Task: estimate the r²SCAN result for BaZnBiSb (#139).
Answer: mass per unit volume 7.04 g cm⁻³, formation energy ΔEcp relative to the most competing phases 7 meV/atom, atomization energy per atom 2.80 eV atom⁻¹ and DOS(EF) 0.15 per eV per atom

Task: estimate the GGA-PBEsol result for LaVO2N (#19).
Answer: mass per unit volume 6.87 g cm⁻³ and DOS(EF) 0.45 per eV per atom

Q: What does r2SCAN+U give for Y2CuFeO6 (#14)?
A: The magnetization M is 0.3 μ_B/atom.

Task: estimate the GGA-PBE result for CrRh6ZnC (#216).
Answer: magnetization M 0.2 μ_B/atom

Q: What does r²SCAN give for SrLaVO4 (#107)?
A: The E_form is -3.2 eV atom⁻¹.

Task: estimate the r2SCAN+U result for BaSrCo2O5 (#127).
Answer: E_form -2.1 eV atom⁻¹

Task: estimate the DD-r2SCANH with spin-orbit coupling result for cristobalite-like germanium diselenide (#122).
Answer: calculated bandgap 2.8 eV
Measurements on GeSe2 (amorphous, glass) find an optical gap of 2.24 eV (approximate).

Q: What does r²SCAN give for YPt2Sn (Fm-3m)?
A: The E_form is -0.9 eV atom⁻¹.